Computed values

compound, system, theory, mass per unit volume [g/cm3], nearest-neighbor distance averaged over all atoms [Å], closest interatomic contact involving ruthenium [Å], experiment
body-centered cubic ruthenium metal, at 4 GPa, PBEsol, 12.37, 2.603, 2.603, "Ru (hcp, P63/mmc) at ambient pressure: density 12.2 g/cm³ (293 K)"